Calculated properties

PBEsol on HSE06 geometries predicts that a substitutional Cr dopant in diamond cubic silicon in Fd-3m, No. 227 (charge -1, spin 3/2, about C3v symmetry, nucleus: Si with 3 Si at 2.32 Å and 1 Cr at 2.43 Å, 2.43 Å from the atom with the most spin) has a ∫(ρ↑ − ρ↓) dV over the atom's Voronoi cell of -0.017 electrons. r2SCAN on HSE06 geometries predicts that a Co atom occupying a Si lattice site in 4H-silicon carbide (4H polytype, charge -2, spin 3/2, on the hexagonal site of Si, about C3v symmetry, nucleus: Co with 4 C at 2.02 to 2.03 Å, part of the defect and with the most spin) has a ∫(ρ↑ − ρ↓) dV over the atom's Voronoi cell of 2.296 electrons.